Calculated properties

one-shot HSE06 on r²SCAN+rVV10 orbitals and geometries run on free-standing (001) slab of polar orthorhombic (Pca21) ZrO2 with 12 cation layers, polar axis c, with 1 × (F⁻ added on the positive face and O replaced by F on the negative face) per 27 Å² cell (remark: not checked against measurements; rough, as the bare film leaves this phase) finished: energy change from the bare film (per pair of charges put on the faces, taking up HF and giving off H2O, negative if favorable) = -1.316 eV
PBEsol on r²SCAN+rVV10 geometries run on substrate-free Hf0.5Zr0.5O2 film 6 cation layers thick, cut parallel to the (100) plane of the antipolar Pbca crystal, indexed on a 10.0 × 5.2 × 5.1 Å cell, Hf and Zr in alternate planes, with 1 HF taken up on each face per 27 Å² cell (remark: not checked against measurements; the bare film is only metastable) finished: energy change from the bare film (per HF taken up, negative if favorable) = -2.214 eV